{"compound": "tetragonal iron(III) oxyfluoride", "space_group": "#88", "method": "r²SCAN+U", "NN Fe–O separation [angstrom]": 1.86, "NN Fe–F separation [angstrom]": 2.07}
{"compound": "cubic NbTiRaNaO6", "space_group": "#216", "method": "r²SCAN", "NN Ti–O separation [angstrom]": 1.99, "NN Nb–O separation [angstrom]": 2.01, "NN Na–O separation [angstrom]": 2.83, "NN Ra–O separation [angstrom]": 2.83}
{"compound": "ScMgAu2Zn2", "space_group": "P-3m1", "method": "r²SCAN", "NN Au–Zn separation [angstrom]": 2.56, "NN Mg–Zn separation [angstrom]": 2.95, "NN Sc–Au separation [angstrom]": 2.99}
{"compound": "SmNiGa2", "space_group": "Cmmm", "method": "r²SCAN", "NN Ni–Ga separation [angstrom]": 2.36, "NN Sm–Ga separation [angstrom]": 3.14}
{"compound": "hexagonal PdCeSi", "space_group": "#194", "method": "r²SCAN", "NN Pd–Si separation [angstrom]": 2.46, "NN Ce–Pd separation [angstrom]": 3.19}
{"compound": "PdAu4Zn3", "space_group": "I4/mmm", "method": "r²SCAN", "NN Au–Zn separation [angstrom]": 2.71, "NN Pd–Au separation [angstrom]": 2.84}
{"compound": "monoclinic ZrRb2Cl4F2", "space_group": "#12", "method": "r²SCAN+rVV10", "NN Zr–F separation [angstrom]": 1.98, "NN Zr–Cl separation [angstrom]": 2.49, "NN Rb–F separation [angstrom]": 2.82}
{"compound": "tetragonal Ti2Mg", "space_group": "#139", "method": "r²SCAN", "Ti–Ti nearest-neighbor distance [angstrom]": 2.79, "Mg–Mg nearest-neighbor distance [angstrom]": 2.84}
{"compound": "monoclinic CuBiO3", "space_group": "#14", "method": "r²SCAN", "NN Cu–O separation [angstrom]": 1.80, "NN Bi–O separation [angstrom]": 2.19}
{"compound": "tetragonal ordered SrZn2In0.5Ga1.5", "space_group": "#115", "method": "r²SCAN", "NN Zn–Ga separation [angstrom]": 2.51, "NN Zn–In separation [angstrom]": 2.70, "NN Sr–Ga separation [angstrom]": 3.34}
{"compound": "tetragonal MnTlBr2F", "space_group": "#123", "method": "r²SCAN+U+rVV10", "NN Mn–F separation [angstrom]": 2.01, "NN Mn–Br separation [angstrom]": 2.73, "NN Tl–Br separation [angstrom]": 3.39}
{"compound": "trigonal PuScRbCl6", "space_group": "#163", "method": "r²SCAN+U", "NN Sc–Cl separation [angstrom]": 2.52, "NN Pu–Cl separation [angstrom]": 2.84, "NN Rb–Cl separation [angstrom]": 3.30}
{"compound": "monoclinic AgCu3", "space_group": "#15", "method": "r²SCAN", "Cu–Cu nearest-neighbor distance [angstrom]": 2.49, "NN Cu–Ag separation [angstrom]": 2.60}
{"compound": "monoclinic Pt3CaSi2", "space_group": "#12", "method": "r²SCAN", "NN Pt–Si separation [angstrom]": 2.35, "NN Ca–Si separation [angstrom]": 3.02, "NN Ca–Pt separation [angstrom]": 3.07}
{"compound": "orthorhombic TiRbF5", "space_group": "#74", "method": "r²SCAN", "NN Ti–F separation [angstrom]": 1.84, "NN Rb–F separation [angstrom]": 2.85}
{"compound": "rhombohedral Tm3ErLi4Te8", "space_group": "#166", "method": "r²SCAN+rVV10", "NN Li–Te separation [angstrom]": 3.01, "NN Tm–Te separation [angstrom]": 3.03, "NN Er–Te separation [angstrom]": 3.04}
{"compound": "CoRhP", "space_group": "F-43m", "method": "r²SCAN", "NN Co–P separation [angstrom]": 2.31, "NN Rh–P separation [angstrom]": 2.31}
{"compound": "orthorhombic InS2H", "space_group": "#31", "method": "r²SCAN", "NN H–S separation [angstrom]": 1.38, "NN In–S separation [angstrom]": 2.54}
{"compound": "monoclinic PtLaO3", "space_group": "#11", "method": "r²SCAN", "NN Pt–O separation [angstrom]": 1.96, "NN La–O separation [angstrom]": 2.41}
{"compound": "W2P3", "space_group": "C2/m", "method": "r²SCAN", "P–P nearest-neighbor distance [angstrom]": 2.23, "NN W–P separation [angstrom]": 2.42}
{"compound": "tetragonal AlZn2Fe5", "space_group": "#139", "method": "r²SCAN", "NN Fe–Al separation [angstrom]": 2.53, "Fe–Fe nearest-neighbor distance [angstrom]": 2.53, "Zn–Zn nearest-neighbor distance [angstrom]": 2.53}
{"compound": "C10H13ClN3O3P", "space_group": "P-1", "method": "r²SCAN+rVV10", "NN H–N separation [angstrom]": 1.04, "NN C–H separation [angstrom]": 1.08, "NN C–N separation [angstrom]": 1.32, "C–C nearest-neighbor distance [angstrom]": 1.38, "NN C–O separation [angstrom]": 1.46, "NN P–O separation [angstrom]": 1.48}
{"compound": "KSiF6", "space_group": "R-3m", "method": "r²SCAN", "NN Si–F separation [angstrom]": 1.68, "NN K–F separation [angstrom]": 2.79}
{"compound": "orthorhombic ordered Nb5Sn1.5Ge1.5", "space_group": "#42", "method": "r²SCAN", "Nb–Nb nearest-neighbor distance [angstrom]": 2.57, "Ge–Ge nearest-neighbor distance [angstrom]": 2.59, "NN Nb–Ge separation [angstrom]": 2.69, "NN Nb–Sn separation [angstrom]": 2.78}